First-principles data

TiAlN2 in I41/amd, No. 141, interstitial He, another low-energy site, He with 1 Al and 2 N neighbors, 0.95 Å from the nearest ideal Al lattice position by RPBE on rescaled r2SCAN geometries (remark: not checked against measurements) → site energy relative to the r2SCAN minimum (He surrounded by 2 Ti, 4 N and 2 Al), ZPE-uncorrected -0.02 eV
polar orthorhombic (Pca21) ZrO2 with Ce on 6.25% of the cation sites, clamped to the polar phase's (001) plane at +3% biaxial strain, in its own lowest orientation, one quasi-random Zr30Ce2O64 cell by r2SCAN+rVV10 (remark: not checked against measurements) → total energy relative to the ferroelectric orthorhombic (Pca2_1) film -19.5 meV per formula unit
amorphous In-Ga-Zn oxide (In:Ga:Zn = 5:1:6), O atom (bonded to 2 In and 1 Zn; to 3 In and 1 Zn without the defect; 2.69 Å from the defect) at an O vacancy holding one H (charge +1; as H on metal; the missing O was bonded to 2 In and 1 Ga; nearest metals Ga at 1.8 Å, In at 2.5 Å, In at 2.5 Å, Zn at 3.2 Å and In at 3.6 Å) by r²SCAN (remark: such values missed their lab check; a learned potential made the glass) → ¹⁷O quadrupolar coupling constant C_Q 5.11 MHz, electric field gradient asymmetry parameter 0.43
beta-gallium(III) oxide in C2/m, No. 12, Ga-site Gd, octahedral Ga position, charge q = 0, defect density 1e20 cm⁻³ by PBEsol (partly with r2SCAN force constants) + T-matrix and Boltzmann transport (remark: the same calculation in r2SCAN missed its lab check; the longest shear waves are probably too slow) → avg. phonon-defect scattering rate (ΔM only, f = 1 THz) 0.17 ns⁻¹
clean θ-TaN(0001) slab terminated in Ta, ordered monolayer of the thiol C4H10S (R-SH → RS* + ½ H2, R = butyl), coverage 5.38 molecules nm⁻², 2 per surface cell by rev-vdW-DF2 (remark: not checked against measurements; the uncoated surface has a lower, rebuilt form) → ΔE_rxn per molecule (vs uncoated surface + gas, negative if favourable) -2.91 eV, ΔE_rxn per unit area (vs uncoated surface + gas, negative if exothermic) -15.7 eV/nm²
zinc oxide (ZnO), S–Ag complex (S_O–Ag_Zn), charge 0, spin 1/2, about C3v symmetry, nucleus: O with 4 Zn at 2.01 to 2.02 Å, 2.67 Å from the atom with the most spin by HSE → net p-electron spin within the atom's projector augmented-wave sphere 0.025 electrons
gaseous CoCp(CO)(py), name: carbonyl(cyclopentadienyl)(pyridine)cobalt by PBE0-D3(BJ)//ωB97X-D3(BJ) (remark: a ground state's spin is unsure) → triplet-to-singlet electronic energy change 0.04 eV
(100)-oriented Si slab with a 2×1 reconstruction and every dimer atom singly terminated by F, one impact of a neutral 15 eV Ar atom, θ_i = 0°, aim point 0.1 Å off the centre of the largest gap between the top atoms, impact parameters 1.89 Å to Si (1.2 Å below the top) and 0.15 Å to Si (2.5 Å below the top), T = 0 K, depth zero at the host's topmost atom and positive inward by r2SCAN molecular dynamics (remark: one trajectory, not a mean) → kinetic energy of the substrate at t = 518.6 fs 2.83 eV
surface reaction Si3H8* → SiH3SiH2SiH2* + H* on CsCl-type RuSi (110), Ru/Si-terminated, carrying 7.2 Cl per nm² beforehand, 0.97 nm² surface supercell by r2SCAN+rVV10//rev-vdW-DF2 (remark: the same calculation in rev-vdW-DF2 missed its lab check on clean surfaces' barriers; the surface itself rearranges; the layer rearranges into a higher form than its reference, and a lower one may exist; it may split as it lands; the barrier may be too high, as the path starts above the reactants' lowest state; the saddle has no imaginary mode on a rigid slab; the saddle is mainly another motion than the bond's breaking) → forward barrier E_a,fwd, referenced to the adsorbed reactant 1.17 eV
amorphous In-Ga-O with In:Ga = 1:5, In atom (bonded to 6 O; 3.77 Å from the defect) at an O vacancy holding one H (charge +1; as H on metal; the missing O was bonded to 1 In and 2 Ga; nearest metals Ga at 1.9 Å, Ga at 2.1 Å, In at 2.2 Å, Ga at 3.6 Å and Ga at 3.6 Å) by r²SCAN (remark: not checked against measurements; a learned potential made the glass; without the cell's charged background, about 0.2 eV higher per unit of positive charge; with the core hole its sign may differ) → initial-state In 1s core-level binding energy shift relative to the In average in the defect-free film 0.66 eV, In 1s binding energy shift without final-state effects, relative to the same atom in the absence of the defect 0.49 eV
trinickel silicide (Ni3Si) in Pm-3m, No. 221, Ar bound to the Ni vacancy by r2SCAN+rVV10 on rescaled r2SCAN geometries (remark: not checked against measurements; the lowest interstitial has a host atom off its site, which may take a high barrier to reach; in the undisturbed crystal it would dissolve less, bind to vacancies more strongly and perhaps move faster; the small cell strains the interstitial, raising its energy) → log₁₀(N_vac/N_host) for a trapped Ar fraction of 0.5 at T = 100 °C -65.2, log₁₀(N_vac/N_host) for a trapped Ar fraction of 0.5 at T = 400 °C -35.8, log₁₀(N_vac/N_host) for a trapped Ar fraction of 0.5 at T = 800 °C -22.2
missing oxygen atom in amorphous In-Ga-Zn oxide with In, Ga and Zn in the atomic ratio 3:1:2 by HISS (remark: a learned potential made the glass; not checked against measurements; only 10 of 28 sites gave a value; in r2SCAN it would probably ionise first at most sites; a larger cell would probably lower r2SCAN's barrier at most sites) → standard deviation over sites of the lowest single-hop vacancy migration barrier, charge 0 0.38 eV